| Crystal | Symmetry | Theory | Calculated E_gap with SO coupling [eV] |
|---|---|---|---|
| ScCu2Sn2 | I4/mmm | r2SCAN | 0.00 |